Calculated properties

Task: estimate the PET-OMAD-S (machine-learned potential) result for Mo2SSe3 in P-3m1, No. 164 (P-3m1 order with 5% unlike pairs) (remark: doubtful: it includes the strain energy of another functional's geometry).
Answer: energy relative to the P-6m2 order -0.647 meV/atom